First-principles data

- C₁₁H₁₇NO₃ (P1, No. 1), ε = +1.5% along [001], all other strain components zero: rVV10 (remark: doubtful) electron band mass 5.17 m_e
- Pb4SSe2Te (R-3m), R3m order with 40% unlike pairs: SevenNet-l3i5 (machine-learned potential) volume 31 A^3/atom
- C₂N₄O₄S₃ (C2/c, No. 15): SCAN+rVV10 hole eff. mass (directional harmonic avg.) 3.430 m_e
- uranyl dichloride (UO₂Cl₂) (R3̄m, No. 166): r2SCAN+D3(BJ) (remark: doubtful) hole eff. mass (directional harmonic avg.) 2.438 m_e